Simulation summary

HSE gives Cl on C's site next to interstitial N in 4H-SiC in P63mc (in its lowest form at each charge) (remark: not checked against measurements) a ΔE^f (q = 0, hydrostatic, ΔV/V0 = -1.5%) of 357 meV, a ΔE^f (q = 0, hydrostatic, ΔV/V0 = +1.5%) of -350 meV, a change in defect formation energy at -2% biaxial strain in the (001) plane for charge state 0 of 191 meV, a change in defect formation energy at +2% biaxial strain in the (001) plane for charge state 0 of -223 meV, a formation energy at -1% strain under [100] uniaxial stress relative to the unstrained crystal, charge state 0, energetically most favourable orientation of 36 meV and a formation energy at +1% strain under [100] uniaxial stress relative to the unstrained crystal, charge state 0, energetically most favourable orientation of -46 meV.
HSE predicts that the (C_O + Nb_Hf) complex in baddeleyite-type HfO2 (lowest-energy configuration for each charge state) (remark: the supercell may bias an open shell's anisotropy; not checked against measurements) has a formation energy relative to the unstrained crystal at -1.5% hydrostatic volume strain, charge +2, Fermi energy at the valence band edge of 6 meV, a formation energy relative to the unstrained crystal at +1.5% hydrostatic volume strain, charge +2, Fermi energy at the valence band edge of -26 meV, a formation enthalpy change of the defect in charge state +2 with -2% equibiaxial strain in the (001) plane, Fermi energy at the valence-band edge of -150 meV, a formation enthalpy change of the defect in charge state +2 with +2% equibiaxial strain in the (001) plane, Fermi energy at the valence-band edge of -7 meV, a change in defect formation energy at -1% strain under uniaxial stress along [100], charge state +2, Fermi level at the VBM of -45 meV and a change in defect formation energy at +1% strain under uniaxial stress along [100], charge state +2, Fermi level at the VBM of 40 meV.
HSE gives the (N_O + Zr_Si) complex in quartz (SiO2) in P3221 (lowest-energy configuration for each charge state) (remark: depends on the cell's size; not checked against measurements) a formation energy relative to the unstrained crystal at -1.5% hydrostatic volume strain, charge +1, Fermi energy at the valence band edge of 25 meV, a formation energy relative to the unstrained crystal at +1.5% hydrostatic volume strain, charge +1, Fermi energy at the valence band edge of -10 meV, a formation enthalpy change of the defect in charge state +1 with -2% equibiaxial strain in the (001) plane, Fermi energy at the valence-band edge of 196 meV, a formation enthalpy change of the defect in charge state +1 with +2% equibiaxial strain in the (001) plane, Fermi energy at the valence-band edge of -114 meV, an E_form(ε = -1%) − E_form(ε = 0), uniaxial σ ∥ [100], q = +1, EF = EV, lowest-energy orientation of -43 meV and an E_form(ε = +1%) − E_form(ε = 0), uniaxial σ ∥ [100], q = +1, EF = EV, lowest-energy orientation of -100 meV.
HSE predicts that the (Sn_Ga + Va_N) complex in wurtzite GaN (lowest-energy configuration for each charge state) (remark: not checked against measurements) has a formation energy relative to the unstrained crystal at -1.5% hydrostatic volume strain, charge +1, Fermi energy at the valence band edge of 87 meV, a formation energy relative to the unstrained crystal at +1.5% hydrostatic volume strain, charge +1, Fermi energy at the valence band edge of -96 meV, a formation enthalpy change of the defect in charge state +1 with +2% equibiaxial strain in the (001) plane, Fermi energy at the valence-band edge of -132 meV, an E_form(ε = -1%) − E_form(ε = 0), uniaxial σ ∥ [100], q = +1, EF = EV, lowest-energy orientation of 15 meV and an E_form(ε = +1%) − E_form(ε = 0), uniaxial σ ∥ [100], q = +1, EF = EV, lowest-energy orientation of -62 meV.
HSE gives Cl on O's site next to Ga on Al's site in α-Al2O3 in R-3c (in its lowest form at each charge) (remark: not checked against measurements) a formation energy relative to the unstrained crystal at -1.5% hydrostatic volume strain, charge -1, Fermi energy at the valence band edge of 602 meV, a formation energy relative to the unstrained crystal at +1.5% hydrostatic volume strain, charge -1, Fermi energy at the valence band edge of -596 meV, a formation enthalpy change of the defect in charge state -1 with -2% equibiaxial strain in the (001) plane, Fermi energy at the valence-band edge of 1417 meV, a formation enthalpy change of the defect in charge state -1 with +2% equibiaxial strain in the (001) plane, Fermi energy at the valence-band edge of -1590 meV, an E_form(ε = -1%) − E_form(ε = 0), uniaxial σ ∥ [100], q = -1, EF = EV, lowest-energy orientation of 205 meV and an E_form(ε = +1%) − E_form(ε = 0), uniaxial σ ∥ [100], q = -1, EF = EV, lowest-energy orientation of -318 meV.
HSE gives the (Y_Hf + Va_O) complex in zircon-type HfSiO4 (lowest-energy configuration for each charge state) (remark: not checked against measurements) a formation energy relative to the unstrained crystal at -1.5% hydrostatic volume strain, charge +1, Fermi energy at the valence band edge of 169 meV, a formation energy relative to the unstrained crystal at +1.5% hydrostatic volume strain, charge +1, Fermi energy at the valence band edge of -182 meV, a formation enthalpy change of the defect in charge state +1 with -2% equibiaxial strain in the (001) plane, Fermi energy at the valence-band edge of 221 meV, a formation enthalpy change of the defect in charge state +1 with +2% equibiaxial strain in the (001) plane, Fermi energy at the valence-band edge of -263 meV, an E_form(ε = -1%) − E_form(ε = 0), uniaxial σ ∥ [100], q = +1, EF = EV, lowest-energy orientation of 5 meV and an E_form(ε = +1%) − E_form(ε = 0), uniaxial σ ∥ [100], q = +1, EF = EV, lowest-energy orientation of -124 meV.
HSE gives the (Be_Ga + Zn_Ga) complex in beta-Ga2O3 in C2/m (lowest-energy configuration for each charge state) (remark: not checked against measurements) a ΔE^f (q = 0, hydrostatic, ΔV/V0 = -1.5%) of 11 meV, a ΔE^f (q = 0, hydrostatic, ΔV/V0 = +1.5%) of -23 meV, a change in defect formation energy at -2% biaxial strain in the (001) plane for charge state 0 of 42 meV, a change in defect formation energy at +2% biaxial strain in the (001) plane for charge state 0 of -128 meV, a formation energy relative to the unstrained crystal at -1% strain under [100] uniaxial stress, defect charge 0 of 22 meV and a formation energy relative to the unstrained crystal at +1% strain under [100] uniaxial stress, defect charge 0 of -32 meV.
HSE gives Re_Ge in alpha-Ge (lowest-energy configuration for each charge state) a ΔE^f (q = 0, hydrostatic, ΔV/V0 = -1.5%) of 1 meV, a ΔE^f (q = 0, hydrostatic, ΔV/V0 = +1.5%) of 0 meV, a change in defect formation energy at -2% biaxial strain in the (001) plane, most favorable orientation, charge state 0 of -38 meV, a formation energy at -1% strain under [110] uniaxial stress relative to the unstrained crystal, charge state 0, energetically most favourable orientation of -8 meV and a formation energy at +1% strain under [110] uniaxial stress relative to the unstrained crystal, charge state 0, energetically most favourable orientation of -5 meV.
HSE predicts that the (Mg_C + Sn_C) complex in diamond (C) (lowest-energy configuration for each charge state) has a ΔE^f (q = 0, hydrostatic, ΔV/V0 = -1.5%) of 993 meV, a ΔE^f (q = 0, hydrostatic, ΔV/V0 = +1.5%) of -971 meV, a change in defect formation energy at -2% biaxial strain in the (001) plane, most favorable orientation, charge state 0 of 2343 meV, a change in defect formation energy at +2% biaxial strain in the (001) plane, most favorable orientation, charge state 0 of -2264 meV, a formation energy at -1% strain under [110] uniaxial stress relative to the unstrained crystal, charge state 0, energetically most favourable orientation of 402 meV and a formation energy at +1% strain under [110] uniaxial stress relative to the unstrained crystal, charge state 0, energetically most favourable orientation of -734 meV.
HSE predicts that N on O's site next to Sr on Hf's site in HfZrO4 in Pc (an ordered alloy, in its lowest form at each charge) (remark: the supercell may bias an open shell's anisotropy; not checked against measurements) has a ΔE^f (q = 0, hydrostatic, ΔV/V0 = -1.5%) of 338 meV, a ΔE^f (q = 0, hydrostatic, ΔV/V0 = +1.5%) of -332 meV, a change in defect formation energy at -2% biaxial strain in the (001) plane for charge state 0 of 446 meV, a change in defect formation energy at +2% biaxial strain in the (001) plane for charge state 0 of -455 meV, a formation energy relative to the unstrained crystal at -1% strain under [100] uniaxial stress, defect charge 0 of 95 meV and a formation energy relative to the unstrained crystal at +1% strain under [100] uniaxial stress, defect charge 0 of -95 meV.
HSE predicts that the (Ca_Al + Ca_Al) complex in w-AlN (lowest-energy configuration for each charge state) (remark: the spin is unsure; not checked against measurements) has a formation energy relative to the unstrained crystal at -1.5% hydrostatic volume strain, charge +1, Fermi energy at the valence band edge of 482 meV, a formation energy relative to the unstrained crystal at +1.5% hydrostatic volume strain, charge +1, Fermi energy at the valence band edge of -475 meV, a formation enthalpy change of the defect in charge state +1 with -2% equibiaxial strain in the (001) plane, Fermi energy at the valence-band edge of 943 meV, a formation enthalpy change of the defect in charge state +1 with +2% equibiaxial strain in the (001) plane, Fermi energy at the valence-band edge of -1013 meV, an E_form(ε = -1%) − E_form(ε = 0), uniaxial σ ∥ [100], q = +1, EF = EV, lowest-energy orientation of 146 meV and an E_form(ε = +1%) − E_form(ε = 0), uniaxial σ ∥ [100], q = +1, EF = EV, lowest-energy orientation of -193 meV.
HSE predicts that the (P_Si + Ti_Si) complex in β-Si3N4 (lowest-energy configuration for each charge state) (remark: the supercell may bias an open shell's anisotropy; not checked against measurements) has a ΔE^f (q = 0, hydrostatic, ΔV/V0 = -1.5%) of 140 meV, a ΔE^f (q = 0, hydrostatic, ΔV/V0 = +1.5%) of -143 meV, a change in defect formation energy at -2% biaxial strain in the (001) plane for charge state 0 of 93 meV, a change in defect formation energy at +2% biaxial strain in the (001) plane for charge state 0 of -175 meV, a formation energy at -1% strain under [100] uniaxial stress relative to the unstrained crystal, charge state 0, energetically most favourable orientation of -18 meV and a formation energy at +1% strain under [100] uniaxial stress relative to the unstrained crystal, charge state 0, energetically most favourable orientation of -60 meV.